Simulation summary

2H-SiC (P63mc), +2.4% uniaxial strain along [1-100], other dimensions held
functional: DFT-PBEsol
mean nearest-neighbour distance: 1.898 Å
distance from carbon to the closest atom in its first coordination shell: 1.898 Å
largest C–ligand distance in the first coordination shell: 1.912 Å

HfNbO₄ (No. 115), +1.5% uniaxial strain along [100], other dimensions held
functional: DFT-PBEsol
mean nearest-neighbour distance: 2.052 Å
distance from hafnium to the closest atom in its first coordination shell: 2.059 Å
largest Hf–ligand distance in the first coordination shell: 2.069 Å

NbW3S8 (Pmm2), on the lattice of NbW3Se8
functional: rev-vdW-DF2
mean nearest-neighbour distance: 2.452 Å
mean distance d_avg of the 3 nearest atoms from the S site: 2.462 Å

Fe₃GaBi (No. 166), +1.6% biaxial strain in the (0001) plane, other dimensions held
functional: DFT-PBE
mean nearest-neighbour distance: 2.587 Å
distance from bismuth to the closest atom in its first coordination shell: 2.758 Å
largest Bi–ligand distance in the first coordination shell: 3.586 Å

Ir2GaSb (P-6m2), +3% shear strain between [11-20] and [1-100]
functional: DFT-PBE
mean nearest-neighbour distance: 2.631 Å
distance from antimony to the closest atom in its first coordination shell: 2.674 Å
largest Sb–ligand distance in the first coordination shell: 2.685 Å

ordered SnS₀.₅Se₀.₅, 2D form
functional: DFT-PBEsol
mean nearest-neighbour distance: 2.624 Å
height difference Δz between the highest and lowest atoms: 2.764 Å
lattice constant a: 4.128 Å
unit-cell parameter b: 4.221 Å
mean distance d_avg of the 5 nearest atoms from the Sn site: 2.893 Å

Sr3MgO4 (P4/mmm), on the lattice of Ca3MgO4
functional: DFT-PBEsol
mean nearest-neighbour distance: 2.192 Å
mean distance d_avg of the 6 nearest atoms from the Sr site: 2.361 Å

Ru₂Rh (No. 63), -2.4% uniaxial strain along [100], other dimensions held
functional: DFT (r2SCAN)
mean nearest-neighbour distance: 2.633 Å
distance from rhodium to the closest atom in its first coordination shell: 2.632 Å
largest Rh–ligand distance in the first coordination shell: 2.716 Å